According to DFT-r2SCAN, CuRuRhNiAl4 (#25) (1 + 1 superlattice) has an atomic volume of 12.8 A^3/atom.

At the SCAN level, a two-dimensional structure of C (two layers, parallel, C over C) (remark: doubtful) shows a work function of 4.26 eV.

According to DFT-HSE06, a sheet of GeC (two layers, parallel, C over Ge) (remark: doubtful) has an E_vac − E_CBM of 2.55 eV.

At the CHGNet 0.3.0 (machine-learned potential) level, ordered BaTe0.5Se0.5 (#129) (2 + 2 superlattice) shows an atomic volume of 41.2 A^3/atom.

According to DFT-PBE, Co4AgAuZn2 (#10) (1 + 1 superlattice) has a net spin moment of 0.77 μB per atom.

At the r2SCAN+rVV10 level, HfTiCN (#12) (1 + 1 superlattice) (remark: doubtful: it includes the strain energy of another functional's geometry) shows a ΔHf of -1.61 eV per atom.

According to DFT (LDA), a sheet of YCl (two layers, parallel, Cl over Y) has a work function of 5.03 eV.

At the DFT (LDA) level, YAlGe (#63) shows a ΔHf of -0.74 eV per atom.

According to PET-OMAD-S (machine-learned potential), InAl2PAs2 (#44) has a ΔHf of -0.38 eV per atom.

At the DFT-PBEsol level, AlSbO3 (#221) shows a ΔHf of -1.94 eV per atom.

According to DFT (LDA), a two-dimensional structure of CdCl2 (two layers, turned 180°, Cl over Cl) has a calculated energy gap of 3.51 eV.

At the PBE+D3 level, inverse perovskite Sr3SnO shows a calculated energy gap of 0.00 eV.

At the DFT-HSE06 level, a two-dimensional structure of InSe (two layers, parallel, Se over a hollow) shows a calculated Eg (direct) of 1.814 eV.

According to HSE06@PBE, a two-dimensional structure of CdI2 (two layers, parallel, I over Cd) has an E_vac − E_CBM of 3.78 eV.

According to MACE-MPA-0 (machine-learned potential), Ni2GeAl (#123) (remark: doubtful: it relaxed to a cell whose proportions differ from the given one's by over 8%) has an atomic volume of 12.3 A^3/atom.

At the PBE+D3(BJ) level, a two-dimensional structure of PtSeTe shows an a of 3.844 Å, an average nearest-neighbor distance ⟨dNN⟩ of 2.596 Å and a thickness excluding van der Waals radii of 2.732 Å.